Simulation summary

crystal & symmetry & case & theory & remark & result \\
\hline
Zn$_{2}$Si$_{2}$S$_{3}$Te$_{3}$ & C2/m & [001], [010] shear strain component = +1.5% & PET-OMAD-S (machine-learned potential) & - & ΔE vs. the undeformed cell 0.304 meV per atom; shearing stress (τ) 0.292 GPa \\
Sr6Mn2Rh3O15 & R32 & - & PBE+U & - & a-axis lattice constant 9.653 Å; unit-cell edge length c 13.27 Å \\
K$_{3}$HI$_{2}$ & P4/mmm & using the Rb$_{3}$HI$_{2}$ cell parameters & GW (G₀W₀@PBE) & - & computed direct gap E$_{g}$,dir 5.630 eV \\
ordered MoSe$_{0.75}$S$_{1.25}$ & Cm & -2.4% (100) biaxial strain & r2SCAN+rVV10 & doubtful & electron effective mass 0.51 m_0 \\
Ge$_{2}$Sc$_{2}$S$_{5}$ & - & two-dimensional (2D) nanosheet & DFT-r2SCAN & - & computed VBM–CBM gap 1.17 eV \\
LaCuS$_{2}$ & P2$_{1}$/c & at a pressure of 8 GPa & DFT-PBEsol & - & electron effective mass 0.43 m_0 \\
ZrNbN$_{2}$ & P4/mmm & -4.5% (001) biaxial strain & DFT-PBEsol & - & density of states N(E) averaged over approximately E$_{F}$ ± 0.2 eV 0.355 states/eV per atom; average band velocity magnitude at E$_{F}$ 9.510 10⁵ m/s; ΔE vs. the undeformed cell 123.6 meV per atom; avg. in-plane stress (+ = tension) -44.30 GPa \\
InGa$_{2}$N$_{3}$ & I$\bar{4}$m2 & uniaxial strain ∥ [001]: -2% & DFT (LDA) & - & electron effective mass 0.09 m_0 \\